Simulation summary

LAK predicts that CsLiMnTe2 (space group I-4m2) (remark: not the ground state) has a harmonic mean of the directional hole effective masses of 0.536 m_e and a maximum local spin moment of 4.414 Bohr magnetons.
BLYP gives orthorhombic In2H2I3Br (space group Fmm2, no. 42) a harmonic mean of the directional hole effective masses of 0.432 m_e.
r2SCAN gives orthorhombic CdSiPSb (space group I212121, no. 24) a harmonic mean of the directional hole effective masses of 0.218 m_e.
WC gives monoclinic MgCu2SiS2Se2 (space group C2, no. 5) a harmonic mean of the directional hole effective masses of 0.464 m_e.
PBEsol predicts that orthorhombic BaLaAgS3 (space group Cmcm, no. 63) has a harmonic mean of the directional hole effective masses of 0.574 m_e, a GH of 14.40 GPa, an isotropic Young's modulus in the Voigt–Reuss–Hill (VRH) scheme of 39.41 GPa, a VRH Poisson's ratio of 0.368 and a longitudinal acoustic velocity (polycrystalline average) of 3.615 km s⁻¹.
EV93 predicts that monoclinic Mg6S2Te3Se (space group Cm, no. 8) has a harmonic mean of the directional hole effective masses of 0.553 m_e.
MGGAC gives AgAuCuSbS4 (space group P222) a harmonic mean of the directional hole effective masses of 0.690 m_e.
TASK predicts that orthorhombic BaPbLu4O8 (space group Amm2, no. 38) has a harmonic mean of the directional hole effective masses of 2.057 m_e.
r2SCAN gives rhombohedral HgHfF6 (space group R-3, no. 148) (remark: doubtful: it relaxed to a cell whose proportions differ from the given one's by over 8%) a harmonic mean of the directional hole effective masses of 1.816 m_e, a GH of 10.08 GPa, an isotropic Young's modulus in the Voigt–Reuss–Hill (VRH) scheme of 24.82 GPa, a C11 of 24.71 GPa and a C12 of 2.11 GPa.
HSE06 predicts that monoclinic Ca2AlIn3O8 (space group Pm, no. 6) (remark: doubtful) has a harmonic mean of the directional hole effective masses of 2.029 m_e.
r2SCAN gives InAl4Sb5 (space group I-4) a harmonic mean of the directional hole effective masses of 0.177 m_e, a GH of 30.22 GPa, an isotropic Young's modulus in the Voigt–Reuss–Hill (VRH) scheme of 76.25 GPa, a C11 of 87.67 GPa and a C12 of 32.98 GPa.
WC gives rhombohedral SbGaS3 (space group R3c, no. 161) a harmonic mean of the directional hole effective masses of 0.441 m_e.